Computed values

H(i)–Ti(Hf) in polar orthorhombic hafnia (space group Pca2_1, #29) (charge 0, spin 1/2, about C1 symmetry, nucleus: Hf with 7 O at 2.03 to 2.23 Å, 3.89 Å from the atom with the most spin) was studied in HSE06 hybrid DFT (remark: hardly checked against measurements for such a metal; the electron may be partly the host's own; the isotropic part lacks core polarization), where its ¹⁷⁷Hf Fermi contact hyperfine interaction equals 3.91 MHz and its axial part (A∥ − A_iso)/2 of the ¹⁷⁷Hf hyperfine tensor equals 0.30 MHz.